DFT results

According to DFT (PBEsol), OsMnTi₂ (Fm-3m) (at a pressure of 1.5 GPa) has a density of states within about 0.2 eV of the Fermi level of 0.668 states/eV per atom, a mean Fermi velocity of 4.249 10⁵ m/s, a spin polarisation near the Fermi level of -26.87 % and a largest spin moment on one atom of 0.685 μB.